Computed values

When the etch step (*O)3Si(OH) + H2O(g) + H2O(g) → (*O)2Si(OH)2 + *OH + H2O(g) (H2O breaking the Si-O back bond, with a second H2O as the proton's relay) on amorphous SiO2 surface with 1.4 free OH/nm² (scission of the 1.66 Å bond at the Si with starting Si-O bonds of 1.62, 1.64, 1.64 and 1.66 Å, in-plane cell area 1.45 nm²) is calculated with transition-state theory on RPBE//r2SCAN+rVV10 (remark: r2SCAN+rVV10 missed its lab check on barriers; a higher saddle may lie on the way; one patch of a glass that a learned potential made; one site of one small amorphous model; the barrier may be largely the molecule's release from another site; the surface is metastable, as it has a lower form), the log10(k/s⁻¹) for barrier crossing from the adsorbed state at 25 °C is -16.4, the log10(k/s⁻¹) for barrier crossing from the adsorbed state at 250 °C is -3.7 and the log10(k/s⁻¹) for barrier crossing from the adsorbed state at 600 °C is 3.1.